When GeSc6 (space group #176) is calculated with r2SCAN meta-GGA, the D_calc is 3.62 g cm⁻³, the energy relative to the most stable decomposition products is 162 meV/atom, the cohesive energy Ec is 4.19 eV atom⁻¹ and the density of states at the Fermi energy is 1.01 per eV per atom.

When BiCrO3 (space group R3c) is calculated with r²SCAN+rVV10, the D_calc is 8.74 g cm⁻³, the energy relative to the most stable decomposition products is 7 meV/atom and the cohesive energy Ec is 4.88 eV atom⁻¹. When BiCrO3 (perovskite, C2/c) is measured, the density is 8.715 g/cm³ (from unit-cell volume).

We ran r2SCAN meta-GGA on distorted inverse spinel CuLiO4V and found that its D_calc is 4.34 g cm⁻³, its energy relative to the most stable decomposition products is 5 meV/atom and its cohesive energy Ec is 5.10 eV atom⁻¹.

We ran r²SCAN+rVV10 on HgTe2Th (space group #225) and found that its D_calc is 9.91 g cm⁻³, its energy relative to the most stable decomposition products is 167 meV/atom and its cohesive energy Ec is 3.89 eV atom⁻¹.

We ran r2SCAN meta-GGA on CuIn3La2 (space group #191) and found that its D_calc is 7.08 g cm⁻³, its energy relative to the most stable decomposition products is 26 meV/atom, its cohesive energy Ec is 3.71 eV atom⁻¹ and its density of states at the Fermi energy is 0.75 per eV per atom.

When LaN4ScSr3 (space group #14) is calculated with r2SCAN meta-GGA, the D_calc is 4.77 g cm⁻³, the energy relative to the most stable decomposition products is 48 meV/atom and the cohesive energy Ec is 4.77 eV atom⁻¹.

We ran r²SCAN+U+rVV10 on Bi3NiO6 (space group #2) and found that its D_calc is 8.52 g cm⁻³ and its energy relative to the most stable decomposition products is 59 meV/atom.

When BiFeO4 (space group I41md) is calculated with r2SCAN meta-GGA, the D_calc is 7.52 g cm⁻³, the energy relative to the most stable decomposition products is 78 meV/atom and the cohesive energy Ec is 4.23 eV atom⁻¹.